First-principles data

B3 OZn(110) (8.2 Å film) was studied in PBE+D4, where its ionisation energy equals 5.99 eV. Measurements on OZn (P63mc) find an ionisation energy of 7.3 eV (n-type, depends on adsorbed gases).
Mg2O4Si(010) (Pbam) (8.8 Å film) was studied in PBEsol, where its nearest-neighbor distance averaged over all atoms equals 1.839 Å, its slab thickness between the outermost nuclei equals 7.500 Å and its shortest interatomic distance d_min equals 1.718 Å.
Within PBEsol, the (11-20) surface of MgSnSb2 (R3m) (4.6 Å film) is found to have an ionisation energy of 5.09 eV.
Within optB88-vdW, the (001) surface of PtPb4 (Ccce) (10.0 Å film) is found to have a vacuum work function of 3.94 eV.
S2SeTeZn4(010) (Cm) (8.1 Å film) was studied in LDA (remark: doubtful: it includes the strain energy of another functional's geometry), where its γ_surf equals 0.47 J m⁻².
Ge at the As position (6-fold site) in As2Ta (C2/m) (8.33% Ge) was studied in PBEsol, where its calculated electronic gap between occupied and empty levels equals 0.000 eV.
Within SCAN, a two-dimensional crystal of BiI6Sb (remark: doubtful: it includes the strain energy of another functional's geometry) is found to have a formation energy from the elements of -0.57 eV atom⁻¹.
ScS (Immm) (under -0.75% of biaxial strain in the (110) plane) was studied in PBEsol, where its electronic density of states near the Fermi level (within about 0.4 eV) equals 0.500 states/eV per atom.